Calculated properties

We ran HSE06+D3(BJ) on PbSnCs<sub>2</sub>I<sub>6</sub> (P4/m) (remark: doubtful: it includes the strain energy of another functional's geometry) and found that its enthalpy of mixing ΔH<sub>mix</sub> from the P4/mbm end members CsSnI<sub>3</sub> and CsPbI<sub>3</sub> is -0.606 meV atom⁻¹.